DFT results

crystal & symmetry & method & result \\
\hline
Sr2Au6In & P-3m1 & r²SCAN & quadrupole coupling size (In) 23.4 MHz; highest NQR line (In) 3.90 MHz \\
tetragonal Ti$_4$TaAl$_3$ & P4/mmm & r²SCAN & quadrupole coupling size (Ta) 742 MHz; highest NQR line (Ta) 159 MHz \\
wurtzstannite Cu$_2$ZnSnS$_4$ & - & r²SCAN & quadrupole coupling size (Zn) 0.989 MHz; highest NQR line (Zn) 0.295 MHz; field gradient Vzz (Sn) 1.26 ×10²¹ V/m²; field gradient's asymmetry (Sn) 0.30 \\
tetragonal ScTiAl$_2$ & P4/mmm & r²SCAN & quadrupole coupling size (Ti) 0.421 MHz; highest NQR line (Ti) 0.090 MHz; field gradient Vzz (Al) -2.64 ×10²¹ V/m²; field gradient's asymmetry (Al) 0.03; quadrupole coupling size (Al) 9.35 MHz; highest NQR line (Al) 2.80 MHz \\
KIBr4 & I4/mcm & r2SCAN+rVV10 & quadrupole coupling size (I) 2706 MHz; highest NQR line (I) 812 MHz; field gradient Vzz (Br) 52.2 ×10²¹ V/m²; field gradient's asymmetry (Br) 0.05; quadrupole coupling size (Br) 390 MHz; highest NQR line (Br) 195 MHz \\
HfZr2NiAg2Al3 & Amm2 & r²SCAN & quadrupole coupling size (Zr) 22.2 MHz; highest NQR line (Zr) 6.18 MHz; field gradient Vzz (Ni) -2.75 ×10²¹ V/m²; field gradient's asymmetry (Ni) 0.13; quadrupole coupling size (Ni) 10.8 MHz; highest NQR line (Ni) 5.41 MHz \\
trigonal MgCrF$_6$ & P312 & r2SCAN+U & quadrupole coupling size (Cr) 37.4 MHz; highest NQR line (Cr) 18.7 MHz; field gradient Vzz (F) 11.1 ×10²¹ V/m²; field gradient's asymmetry (F) 0.22 \\
Ta6NbCo6 & R-3m & r²SCAN & quadrupole coupling size (Co) 18.3 MHz; highest NQR line (Co) 3.84 MHz \\